First-principles data

We ran r2SCAN meta-GGA on rhombohedral ScTi2B6 in R-3m and found that its formation energy is -1.0 eV per atom.
We ran r2SCAN meta-GGA on the (001) surface of YNiSi3 in Cmmm (no spin) and found that its surface energy is 1.8 J/m².
When CsRbAg2PdTe3 in Cmce is calculated with r²SCAN+rVV10, the density is 6.26 g/cm³, the energy above competing phases is 66 meV/atom, the cohesive energy is 3.10 eV/atom and the states at Fermi level is 0.39 per eV per atom.
We ran r²SCANh on monoclinic RhTa7Nb7ReO40 in Cm and found that its calculated band gap is 2.2 eV.
We ran r²SCAN+rVV10 on monoclinic Rb2ZrSb2Te6 in C2/m and found that its bulk modulus is 26 GPa.
We ran r2SCAN meta-GGA on cubic CoNiGa2 in Fm-3m and found that its formation energy is -0.3 eV per atom.
When the trigonal LaZr2N3(01-13) surface in P-3m1 is calculated with r2SCAN meta-GGA, the surface energy is 1.4 J/m².
When hexagonal Pd6SiTe2 in P-62m is calculated with DFT (PBEsol), the bulk modulus is 136 GPa.